grain-boundary diffusion of Ti along the Σ11 (332)[11̄0] symmetric tilt boundary of fcc Al by DFT (PBEsol) (remark: the same calculation in r2SCAN missed its lab check) → migration barrier of the Ti_Al–V_Al complex in the [11̄0] direction 1.15 eV, migration barrier of the Ti_Al–V_Al complex in the [113̄] direction 1.69 eV, Em(Ti_i) along [113̄], interstitial or interstitialcy 1.62 eV